Pd4W (space group R-3m), neutral H interstitial, 35-atom simulation cell, with respect to the elemental phases by HSE06 hybrid DFT (remark: doubtful: it includes the strain energy of another functional's geometry) => formation energy -0.31 eV
SnY5Te4 (space group I4/m), neutral Y-on-Te antisite, 30-atom simulation cell, with respect to the elemental phases by r²SCAN+SOC (remark: doubtful: it includes the strain energy of another functional's geometry) => formation energy 5.71 eV
RhVSb (space group F-43m), neutral Rh vacancy defect, 24-atom simulation cell, with respect to the elemental phases by optPBE-vdW (remark: doubtful: it includes the strain energy of another functional's geometry) => formation energy 1.12 eV
WTa8 (space group I4/mmm), neutral N interstitial, 27-atom supercell, W-rich conditions by optPBE-vdW (remark: doubtful: it includes the strain energy of another functional's geometry) => formation energy -2.35 eV
MoW3Se3Te5 (space group Cm), neutral Te vacancy defect (site 2 of 5), 24-atom simulation cell, with respect to the elemental phases by SCAN (remark: doubtful: it includes the strain energy of another functional's geometry) => formation energy 2.66 eV
Rh6TiHf (space group P4/mmm), neutral Hf vacancy defect, 32-atom simulation cell, with respect to the elemental phases by r²SCAN+rVV10+SOC => formation energy 5.62 eV
Pd5TiSi (space group P4/mmm), neutral Ti-on-Pd antisite (12-fold site), 28-atom simulation cell, with respect to the elemental phases by DFT (PBEsol) => formation energy 1.12 eV
ZnCd5S2Se4 (space group Cm), neutral interstitial S, 36-atom simulation cell, with respect to the elemental phases by DFT (PBEsol) => formation energy 1.04 eV
Sb2SeTe2 (space group P-1), neutral Sb vacancy defect (next to 2 Se and 4 Te), 30-atom simulation cell, with respect to the elemental phases by rev-vdW-DF2 => formation energy 1.53 eV
Al2CuY (space group C2/m), neutral O interstitial, 36-atom simulation cell, with respect to the elemental phases by TM (remark: doubtful: it includes the strain energy of another functional's geometry) => formation energy -3.65 eV
AlY2MgN (space group P4/mmm), neutral Y-on-Al antisite, 30-atom simulation cell, with respect to the elemental phases by r2SCAN meta-GGA => formation energy 4.24 eV
Ga5In2Sb7 (space group P1), neutral Li interstitial, 28-atom simulation cell, with respect to the elemental phases by WC (remark: doubtful: it includes the strain energy of another functional's geometry) => formation energy -0.28 eV